## AsC2GaW4 [P-6m2, hexagonal]
DFT-PBEsol results
volume: 13 Å^3/atom

## ordered Ga0.5Al0.5BN2 [Cm, monoclinic]
HSE06+BSE results
refractive index n at 589 nm with electron-hole interaction: 2.299

## CuNi [I4_1/amd, tetragonal], on the lattice of AuCu
r2SCAN+rVV10 results
average DOS within approximately ±0.2 eV of the Fermi level: 1.039 states/eV per atom
average band velocity magnitude at EF: 2.619 10⁵ m/s
spin polarization near EF: -66.51 %
largest local spin magnetic moment μ_spin: 0.765 μ_B

## InSnY2 [Amm2, orthorhombic]
DFT-PBEsol results
lowest q = 0 optical phonon frequency ν_opt (minus sign if imaginary): 61.21 1/cm
e-ph coupling constant: 0.327
electron MFP at 300 K: 5.888 nm